Computed values

Ti$_4$CuGaN$_2$ (P$\bar{6}$m2, hexagonal) by r²SCAN → lattice constant a 2.984 Å, lattice constant c 13.11 Å, density 5.792 g/cm³, mean distance to the nearest neighbour 2.239 Å